wurtzite GaN in P6₃mc, Rh substituting for Ga, charge +2, atom: Rh with 4 N at 1.92 to 1.95 Å, part of the defect by HSE06 ΔSCF on r2SCAN geometries (remark: such values missed their lab check, which had only other elements) -> core-level Rh 3d binding-energy shift (relative to interstitial Rh at charge -1) 6.62 eV